Calculated properties

Task: estimate the MS1 result for the (010) face of CaPtSi (calcium platinum silicide) (#14) (thickness t = 8.6 Å).
Answer: density of states within about 0.2 eV of the Fermi level 0.432 states/eV per atom

Task: estimate the r2SCAN result for Cr(Hf) in HfSe3 (hafnium selenide) (#11) (1-in-8 replacement).
Answer: net spin moment of the cell 2 μB and largest spin moment on one atom 2.762 μB